First-principles data

We ran r2SCAN on RbBrClF [P4mm] and found that its formation energy is -1.54 eV/atom.
We ran PBEsol on CsRbAu [No. 63] and found that its net magnetization is 0.00 Bohr magnetons per atom.
When La₃Lu₂Ge₃ [No. 193] is calculated with r2SCAN, the crystal density is 7.48 g/cm^3, the E_coh per atom is 4.80 eV/atom and the N(E_F) is 0.656 per eV per atom.
We ran r2SCAN on CsRbCoH5 [Amm2] and found that its crystal density is 3.37 g/cm^3 and its E_coh per atom is 2.42 eV/atom.
When LuSi [No. 63] is calculated with r2SCAN, the total solar absorptance of a smooth, flat surface is 51 %, the LSPR quality factor −ε′/ε″ (λ = 633 nm) is 0.00, the reflectance at 633 nm is 39 % and the daylight transmittance at a film thickness of 10 nm is 30 %.
We ran r2SCAN on ZnRh2O4 [Fd-3m] (temperature: 300) and found that its maximum directional lattice thermal conductivity at room temperature from the Boltzmann transport equation with r2SCAN is 52.62 W/m-K, its κ_L (avg., isotopically pure, 300 K, r2SCAN-BTE) is 54.86 W/m-K, its 4-phonon to total scattering rate ratio for heat-carrying modes (phonon BTE, r2SCAN, 300 K) is 6 % and its phonon mean free path at which the normalized cumulative κ_L reaches 0.5 (BTE with r2SCAN, T = 300 K) is 178.1 nm.
When BiCuHgSe₃ [No. 7] is calculated with r2SCAN with spin-orbit coupling, the single-axis share of the spin texture at the conduction band minimum in r²SCAN is 77 %, the CB-edge spin splitting Δ_c from r2SCAN is 30 meV, the single-axis spin fraction at the valence band edge in r²SCAN is 98 %, the VBM spin splitting (r2SCAN) is 12 meV and the r²SCAN valence-band split-off gap Δ_so is 0.340 eV.
We ran r2SCAN+U on RaBaNi2O6 [P63/mmc] and found that its formation energy is -1.68 eV/atom.
We ran r2SCAN on CsPtTl [P21/m] (no spin) and found that its formation energy is -0.25 eV/atom.
When CsRb(N3)2 [P4/mbm] is calculated with r2SCAN, the net magnetization is 0.00 Bohr magnetons per atom.
We ran r2SCAN on CaTi₂S₄ [No. 2] and found that its formation energy is -1.82 eV/atom.
We ran TASK on RbYBeF₆ [No. 11] and found that its calculated difference between the minimum direct gap and the fundamental gap with the TASK functional is 0.00 eV.